Calculated properties

[r²SCAN on HSE06 geometries] wurtzite ZnO (P63mc), Ag on Zn's site next to interstitial H, charge +1, spin 1/2, about Cs symmetry, nucleus: Zn with 4 O at 1.96 to 2.01 Å, 3.76 Å from the atom with the most spin (remark: sensitive to the k-mesh): quadrupole coupling eQVzz/h of ⁶⁷Zn = 6.60 MHz, net spin on the atom (in its Voronoi cell) = 0.011 electrons
[PBEsol on HSE06 geometries] IGZO (P2/m, no. 10), Zn–W defect pair (Zn_Ga–W_In), Ga and Zn ordered in rows, charge 0, spin 1, on the In site with 6 O at a mean 2.19 Å, about Cs symmetry, nucleus: Zn with 4 O at 1.97 to 2.07 Å, part of the defect, 3.62 Å from the atom with the most spin (remark: sensitive to the k-mesh): quadrupole coupling eQVzz/h of ⁶⁷Zn = 8.21 MHz, net spin on the atom (in its Voronoi cell) = 0.001 electrons